[DFT (r2SCAN)] α-quartz SiO2 (P3221), C on Si's site next to Sn on Si's site, charge 0, C1 symmetry, local vibrational mode: the 5th highest of 5, mostly of atoms other than the defect's C, in a phonon gap (remark: its lab check passed, but had no case like this; the structure may be metastable in r2SCAN; may lie within the host's longitudinal optical band): harmonic vibrational frequency = 886 cm⁻¹, ω_harm (¹²C → ¹³C at the defect's C) = 884 cm⁻¹
[DFT (LDA)] rutile TiO2 with 4 Al_Ti and 2 V_O per 12-f.u. cell, lowest arrangement found, stress-free, space group Pmma, the ideal rutile cell's axes a ≤ b, single domain at 0 K and fixed strain (remark: the same calculation in r2SCAN+rVV10 missed its lab check; undoped rutile TiO2 comes out much too soft): large-signal permittivity along c over ±1 MV/cm = 42.1, induced polarisation along the c axis at 1 MV/cm = 3.64 μC/cm2, stored energy density at 1 MV/cm along the c axis = 1.82 J/cm³